With PBEsol, we obtain for Pt5PdCu4 in P4/mmm a polycrystalline shear modulus in the Voigt-Reuss-Hill approximation of 67.49 GPa, a VRH Young's modulus of 184.5 GPa, an elastic tensor component C11 of 356.9 GPa, an elastic tensor component C12 of 156.9 GPa, an elastic tensor component C13 of 203.5 GPa and an elastic tensor component C33 of 254.9 GPa. Calculations on Sr4Pt2Au in R-3m, no. 166 with PET-OMat-S (machine-learned potential) yield a polycrystalline shear modulus in the Voigt-Reuss-Hill approximation of 17.56 GPa, a VRH Young's modulus of 45.64 GPa, an elastic tensor component C11 of 60.07 GPa, an elastic tensor component C12 of 27.57 GPa, an elastic tensor component C13 of 27.30 GPa and an elastic tensor component C33 of 56.65 GPa. With PET-OMAD-S (machine-learned potential), we obtain for AgIn2AsTe2 in I-4m2, no. 119 a polycrystalline shear modulus in the Voigt-Reuss-Hill approximation of 17.42 GPa, a VRH Young's modulus of 46.18 GPa, a Hill-averaged Poisson ratio of 0.325, a longitudinal sound velocity vl (polycrystalline) of 3.384 km/s, a polycrystalline transverse sound velocity of 1.722 km/s and a Debye characteristic temperature from elastic data of 182.0 K. With PBEsol, we obtain for Sr2AuN in R-3m, no. 166 a polycrystalline shear modulus in the Voigt-Reuss-Hill approximation of 25.21 GPa, a VRH Young's modulus of 64.47 GPa, an elastic tensor component C11 of 79.35 GPa, an elastic tensor component C12 of 28.84 GPa and an elastic tensor component C13 of 32.95 GPa. Calculations on Ti4GeSi in P4/mcc, no. 124 with MACE-MPA-0 (machine-learned potential) yield a polycrystalline shear modulus in the Voigt-Reuss-Hill approximation of 79.53 GPa, a VRH Young's modulus of 202.8 GPa, an elastic tensor component C11 of 253.3 GPa, an elastic tensor component C12 of 114.9 GPa, an elastic tensor component C13 of 96.20 GPa and an elastic tensor component C33 of 232.7 GPa. Calculations on Al2GeO5 in Pnnm, no. 58 with MACE-MPA-0 (machine-learned potential) yield a polycrystalline shear modulus in the Voigt-Reuss-Hill approximation of 75.50 GPa, a VRH Young's modulus of 189.8 GPa, a maximum phonon frequency at Γ (simulation cell) of 928.5 1/cm, a Hill-averaged Poisson ratio of 0.257, a longitudinal sound velocity vl (polycrystalline) of 7.951 km/s and a polycrystalline transverse sound velocity of 4.545 km/s. Calculations on Ti6Zn7 in R-3m, no. 166 with MACE-MPA-0 (machine-learned potential) yield a polycrystalline shear modulus in the Voigt-Reuss-Hill approximation of 46.98 GPa, a VRH Young's modulus of 122.5 GPa, an elastic tensor component C11 of 178.4 GPa, an elastic tensor component C12 of 78.95 GPa, an elastic tensor component C13 of 72.83 GPa and an elastic tensor component C33 of 141.3 GPa. With PET-OMat-S (machine-learned potential), we obtain for FeCoHfSi2 in I-4m2 a polycrystalline shear modulus in the Voigt-Reuss-Hill approximation of 100.0 GPa, a VRH Young's modulus of 255.1 GPa, an elastic tensor component C11 of 303.3 GPa, an elastic tensor component C12 of 134.4 GPa, an elastic tensor component C13 of 127.9 GPa and an elastic tensor component C33 of 313.9 GPa. With r2SCAN, we obtain for wolframite-type scandium tantalate in P2/c, no. 13 a polycrystalline shear modulus in the Voigt-Reuss-Hill approximation of 79.80 GPa, a VRH Young's modulus of 210.1 GPa, a Hill-averaged Poisson ratio of 0.316, a longitudinal sound velocity vl (polycrystalline) of 6.588 km/s, a polycrystalline transverse sound velocity of 3.415 km/s and a Debye characteristic temperature from elastic data of 500.9 K. With SevenNet-0 (machine-learned potential), we obtain for Ba3Si2GeO9 in R-3m, no. 166 a polycrystalline shear modulus in the Voigt-Reuss-Hill approximation of 65.27 GPa, a VRH Young's modulus of 165.2 GPa, an elastic tensor component C11 of 206.2 GPa, an elastic tensor component C12 of 85.03 GPa, an elastic tensor component C13 of 40.87 GPa and an elastic tensor component C33 of 315.1 GPa. With PET-MAD-S 1.6 (machine-learned potential), we obtain for Ta2Mo4C5 in P1, no. 1 a polycrystalline shear modulus in the Voigt-Reuss-Hill approximation of 112.5 GPa, a VRH Young's modulus of 285.6 GPa, a maximum phonon frequency at Γ (simulation cell) of 728.7 1/cm, a mixing energy relative to Mo6C5 and Ta6C5 in the C2/m structure of -0.466 meV/atom, a Hill-averaged Poisson ratio of 0.269 and a longitudinal sound velocity vl (polycrystalline) of 5.824 km/s. With EAM (force field), we obtain for Ti2AgAl3 in P3m1 a polycrystalline shear modulus in the Voigt-Reuss-Hill approximation of 23.49 GPa, a VRH Young's modulus of 64.28 GPa, an elastic tensor component C11 of 123.6 GPa, an elastic tensor component C12 of 68.07 GPa, an elastic tensor component C13 of 56.46 GPa and an elastic tensor component C33 of 123.7 GPa. Calculations on Hf3ZnGa3 in C2/m, no. 12 with PET-OMat-S (machine-learned potential) yield a polycrystalline shear modulus in the Voigt-Reuss-Hill approximation of 63.47 GPa, a VRH Young's modulus of 161.3 GPa, a Hill-averaged Poisson ratio of 0.271, a longitudinal sound velocity vl (polycrystalline) of 4.356 km/s, a polycrystalline transverse sound velocity of 2.442 km/s and a Debye characteristic temperature from elastic data of 308.4 K. Calculations on Nb3CN2 in Immm, no. 71 with PET-OMat-S (machine-learned potential) yield a polycrystalline shear modulus in the Voigt-Reuss-Hill approximation of 144.0 GPa, a VRH Young's modulus of 368.2 GPa, a Hill-averaged Poisson ratio of 0.279, a longitudinal sound velocity vl (polycrystalline) of 7.742 km/s, a polycrystalline transverse sound velocity of 4.288 km/s and a Debye characteristic temperature from elastic data of 634.4 K. With PET-OMat-S (machine-learned potential), we obtain for Nb6Mn5Ru in Immm, no. 71 a polycrystalline shear modulus in the Voigt-Reuss-Hill approximation of 85.21 GPa, a VRH Young's modulus of 224.8 GPa, a Hill-averaged Poisson ratio of 0.319, a longitudinal sound velocity vl (polycrystalline) of 6.062 km/s, a polycrystalline transverse sound velocity of 3.124 km/s and a Debye characteristic temperature from elastic data of 424.3 K. With MACE-MPA-0 (machine-learned potential), we obtain for SrCaS2 in I41/amd, no. 141 a polycrystalline shear modulus in the Voigt-Reuss-Hill approximation of 35.96 GPa, a VRH Young's modulus of 88.32 GPa, an elastic tensor component C11 of 114.8 GPa, an elastic tensor component C12 of 22.41 GPa, an elastic tensor component C13 of 22.59 GPa and an elastic tensor component C33 of 122.2 GPa. With EAM (force field), we obtain for Ag4Cu3Al in R3m a polycrystalline shear modulus in the Voigt-Reuss-Hill approximation of 34.25 GPa, a VRH Young's modulus of 93.45 GPa, an elastic tensor component C11 of 172.3 GPa, an elastic tensor component C12 of 90.31 GPa, an elastic tensor component C13 of 81.16 GPa and an elastic tensor component C33 of 181.7 GPa. With PET-MAD-S 1.6 (machine-learned potential), we obtain for CaPdGe in P21/c, no. 14 a polycrystalline shear modulus in the Voigt-Reuss-Hill approximation of 28.72 GPa, a VRH Young's modulus of 75.01 GPa, a Hill-averaged Poisson ratio of 0.306, a longitudinal sound velocity vl (polycrystalline) of 4.168 km/s, a polycrystalline transverse sound velocity of 2.204 km/s and a Debye characteristic temperature from elastic data of 267.9 K. With PET-OMat-S (machine-learned potential), we obtain for Fe6AlSi5 in Immm, no. 71 a polycrystalline shear modulus in the Voigt-Reuss-Hill approximation of 130.4 GPa, a VRH Young's modulus of 329.2 GPa, a Hill-averaged Poisson ratio of 0.262, a longitudinal sound velocity vl (polycrystalline) of 7.858 km/s, a polycrystalline transverse sound velocity of 4.462 km/s and a Debye characteristic temperature from elastic data of 672.0 K. With SevenNet-0 (machine-learned potential), we obtain for Hf3TiMn3Ir in Pmmm, no. 47 a polycrystalline shear modulus in the Voigt-Reuss-Hill approximation of 40.29 GPa, a VRH Young's modulus of 112.5 GPa, a maximum phonon frequency at Γ (simulation cell) of 242.1 1/cm, a mixing energy relative to Hf4Mn3Ir and Ti4Mn3Ir in the Pmmm structure of -10.33 meV/atom, a Hill-averaged Poisson ratio of 0.396 and a longitudinal sound velocity vl (polycrystalline) of 4.315 km/s. With SevenNet-l3i5 (machine-learned potential), we obtain for CaCo2BP in I4mm, no. 107 a polycrystalline shear modulus in the Voigt-Reuss-Hill approximation of 41.92 GPa, a VRH Young's modulus of 107.8 GPa, an elastic tensor component C11 of 195.2 GPa, an elastic tensor component C12 of 63.67 GPa, an elastic tensor component C13 of 53.19 GPa and an elastic tensor component C33 of 86.85 GPa. Calculations on Hf3Ru2Ni in P4/mmm, no. 123 with MACE-MPA-0 (machine-learned potential) yield a polycrystalline shear modulus in the Voigt-Reuss-Hill approximation of 60.69 GPa, a VRH Young's modulus of 162.2 GPa, an elastic tensor component C11 of 279.1 GPa, an elastic tensor component C12 of 117.0 GPa, an elastic tensor component C13 of 122.0 GPa and an elastic tensor component C33 of 217.0 GPa. With PET-OMAD-S+D3(BJ) (machine-learned potential), we obtain for AlInSi2S6 in P312 a polycrystalline shear modulus in the Voigt-Reuss-Hill approximation of 22.62 GPa, a VRH Young's modulus of 56.10 GPa, a maximum phonon frequency at Γ (simulation cell) of 607.2 1/cm, a mixing energy relative to InSiS3 and AlSiS3 in the P-31m structure of 6.412 meV/atom and a Hill-averaged Poisson ratio of 0.240. With MACE-MPA-0 (machine-learned potential), we obtain for La4OsRhFe2Si8 in Cm, no. 8 a polycrystalline shear modulus in the Voigt-Reuss-Hill approximation of 66.03 GPa, a VRH Young's modulus of 163.8 GPa, a maximum phonon frequency at Γ (simulation cell) of 381.1 1/cm, a mixing energy relative to La2OsFeSi4 and La2RhFeSi4 in the Amm2 structure of 4.731 meV/atom, a Hill-averaged Poisson ratio of 0.240 and a longitudinal sound velocity vl (polycrystalline) of 5.424 km/s.